Computed values

Task: estimate the r2SCAN+rVV10, against HSE06's band edges result for a H interstitial defect in Cs3TlBi2 (space group #72).
Answer: defect formation energy of interstitial hydrogen in the +1 charge state for EF at the top of the valence band 0.71 eV